DFT results

Within HSE, monoclinic Rb₂SnW₃O₁₂ in C2 is found to have a theoretical band gap of 4.43 eV.
Within r²SCAN, tetragonal CaSn₂S₃ in I4/mmm is found to have an energy above hull of 75 meV/atom, a cohesive energy of 3.98 eV/atom, a density of 4.27 g/cm³ and a formation energy with spin-orbit coupling of -1.062 eV/atom.
Within r²SCAN, monoclinic LaMg₃In₂ in C2/m is found to have an interband ε2 (3 eV) of 12 and an interband ε2 (5 eV) of 4.0.
rhombohedral SrSiF in R3̄m was studied in r2SCAN shifted to the HSE06 gap, where its refractive index at long wavelengths equals 2.83, its electronic permittivity equals 8.03, its refractive index at 589 nm equals 3.40, its birefringence at long wavelengths equals 0.375, its birefringence at 589 nm equals 0.309 and its onset of direct absorption at 1 per μm equals 1.76 eV.